DFT results

[r2SCAN+rVV10] bilayer of GaSe-type Ga2SeTe (Te-Ga-Ga-Se from the bottom) on ZrSe2 with its upper layer shifted 5/6 of the cell's long diagonal from AbC CaaC stacking, sites lettered bottom to top, anions in capitals, strained to a common lattice, AbC AbbA at 1/3 (remark: not checked against measurements; rough, as the gap is nearly or fully closed): energy relative to AbC AbbA stacking = 51.42 meV per unit cell, van der Waals gap (distance between facing atomic planes) = 3.690 angstrom, electrostatic potential of the top vacuum region relative to the bottom one = -193.8 mV